Ni₃Ga₂Ge in #19 / r2SCAN / formation enthalpy: -0.33 eV atom⁻¹
La₄IrIn₆Ga₆ in #229 / r2SCAN / formation enthalpy: -0.60 eV atom⁻¹
Sm₅TlSi₂ in #140 / r2SCAN+rVV10 / formation enthalpy: -0.66 eV atom⁻¹
K7LaRhTa7O24 in R3m / r2SCAN / formation enthalpy: -2.86 eV atom⁻¹
Zr₃Al₂O in #213 / r2SCAN / formation enthalpy: -1.32 eV atom⁻¹
Si5P3H in R3m / r2SCAN / formation enthalpy: -0.08 eV atom⁻¹
Na₂ZnTiS₄ in #82 / r2SCAN / formation enthalpy: -1.31 eV atom⁻¹
Li3Al2SbTe2Br2 in I-4m2 / r2SCAN+rVV10 / formation enthalpy: -1.05 eV atom⁻¹